We ran optB88-vdW on Pt$_2$PdGe (space group No. 69) and found that its theoretical electronic band gap is 0.0 eV.

We ran r2SCAN on MgY$_4$Se$_7$ (space group No. 8) (+3% uniaxial strain along [010], other dimensions held) (remark: doubtful: this method may have relaxed the cell to another structure than the given one) and found that its theoretical electronic band gap is 1.1 eV.